Computed values

[HSE06] bixbyite In2O3, Mo dopant on an In site neighboring the O self-interstitial, charge 0, spin 1/2, on the In site with 6 O at a mean 2.19 Å, about C1 symmetry, nucleus: In with 6 O at 2.09 to 2.20 Å, 3.89 Å from the atom with the most spin: ¹¹⁵In nuclear quadrupole coupling constant = 143 MHz, ηQ = 0.72, atomic spin population (Voronoi partitioning) = 0.004 electrons, atomic s spin population ρs (PAW sphere) = 0.002 electrons, PAW-sphere p spin population of the atom = 0.001 electrons, atomic d spin population ρd (PAW sphere) = 0.001 electrons